Simulation summary

[a fit to the RPA's screening (on r²SCAN's bands)] CsK(ClO₄)₂ in R-3m: inverse screening length = 1.39 Å⁻¹
[r2SCAN] HgBeS₂ (mercury beryllium sulfide) in I-42d: DOS effective mass of electrons mde = 0.25 mₑ, hole density-of-states effective mass = 1.01 mₑ, minimum energy separation to the next conduction band for states near the CBM = 0.78 eV, lightest principal electron mass = 0.24 mₑ, electron effective mass in the heaviest direction = 0.32 mₑ, splitting between the spin-up and spin-down conduction band minima = 0.00 eV
[DD-RSH-CAM with spin-orbit coupling] GaGeO₃ in P-31m: calculated DD-RSH-CAM minimum direct gap minus fundamental gap = 0.05 eV
[PBEsol] MoTe (molybdenum telluride) in P6₃/m, (10-10) surface plane: γ_surf = 0.06 J/m2
[r²SCAN+rVV10] oP10-chromium tetraboride: density ρ = 4.35 g/cm3, energy relative to the most stable decomposition products = -65 meV/atom, cohesive energy = 6.07 eV atom⁻¹, density of states at the Fermi energy = 0.07 per eV per atom; vs measured: density = 4.25 g/cm³ (theoretical density)
[r2SCAN] ScMg2Ni in Cmcm: B0 = 60 GPa
[r2SCAN] Mg-In-Ga compound Mg₄In₅Ga in P-1, (10-2) surface plane: γ_surf = 0.45 J/m2
[r2SCAN] HfTa₂Si₆ (hafnium tantalum silicide) in C222: B0 = 178 GPa